| formula | case | functional | remark | result |
|---|---|---|---|---|
| gaseous AsClBr2 | name: dibromochloroarsine | G0W0@ωB97X-D3(BJ)//ωB97X-D3(BJ) | not checked against measurements | BE of occupied level 10 (levels counted from the highest, degeneracies grouped) 24.7 eV; BE of occupied level 11 (levels counted from the highest, degeneracies grouped) 26.3 eV |
| gaseous GeCl4(NH3) | name: amminetetrachlorogermanium | G0W0@ωB97X-D3(BJ)//ωB97X-D3(BJ) | not checked against measurements | BE of occupied level 10 (levels counted from the highest, degeneracies grouped) 24.3 eV; BE of occupied level 11 (levels counted from the highest, degeneracies grouped) 25.2 eV; BE of occupied level 12 (levels counted from the highest, degeneracies grouped) 26.1 eV; BE of occupied level 13 (levels counted from the highest, degeneracies grouped) 29.8 eV |